Simulation summary

Compound; Case; Theory; Remark; Diffusion cross-section Q⁽¹⁾ at E = 100 eV [Å²]
an isolated pair of neutral Mn and Pt atoms; lowest electronic state found, classical scattering by the repulsive part of the potential, by centre-of-mass energy; scalar-relativistic CCSD(T); "not checked against measurements; less sure, as one determinant describes the pair poorly"; 4.19